NC–Si–O–Si–F dimers at +1.5% strain / GGA-PBE / steric and strain contribution to the energy: 0.27 eV per dimer
SrNi4Al(100) slab [Cmmm], no spin / r²SCAN / specific surface energy: 1.4 J m⁻²
PaAs [Fm-3m], (100) surface / r²SCAN / WF: 3.2 eV
Ba2Ir [Cmcm] / GGA-PBE / ΔEf: -0.1 eV/atom
PrCuGaGe2 [I4mm] / r²SCAN / ΔEf: -0.5 eV/atom
BaAuP [P63/mmc] / HSE / calculated VBM–CBM gap: 0.0 eV
HfO2: polar orthorhombic HfO2 with 1 C, 1 Ti and 1 H added, and 1 Hf removed, in charge state +1, structure 85abba / r²SCAN / energy relative to the starting structure: -0.08 eV
α-VIr(021) slab [Cmmm] / r2SCAN+rVV10 / WF: 5.0 eV
Ca2O(OH)2 [P-3m1] / r2SCAN+rVV10 / net magnetic moment μ: 0.0 Bohr magnetons per atom
CmNiSi3 [I4mm], compare: structure / BEEF-vdW against the same structure / E − E_ref in BEEF-vdW (ref: lower-energy structure in the trial report): 19 meV/atom
AlOI (aluminum oxyiodide) [Pca21] / r2SCAN+D4 / calculated min. direct gap: 2.29 eV
SrAlH4Cl [P3m1] / r²SCAN / mass per unit volume: 2.58 g/cm³ / energy relative to the most stable decomposition products: 20 meV/atom / cohesive energy: 3.11 eV/atom